Computed values

We ran r2SCAN meta-GGA on Hf3In2Ga [Pmm2] and found that its density is 11.37 g/cm³, its energy above competing phases is 45 meV/atom, its cohesive energy is 4.78 eV/atom and its states at Fermi level is 0.53 per eV per atom.
When AgV2O5 [#62] is calculated with r²SCAN+U, the density is 4.48 g/cm³ and the energy above competing phases is 6 meV/atom.
When CaMgBe4P4 [#10] is calculated with r2SCAN meta-GGA, the calculated band gap is 1.10 eV.
When Sr6Ti9ReO26 [#164] is calculated with r²SCAN+U, the largest atomic moment is 1.14 μB, the magnetisation is 0.00 T, the size of the spin polarisation at Fermi level is 0.00 % and the lead of parallel spins over the best other order is -131 meV per magnetic atom.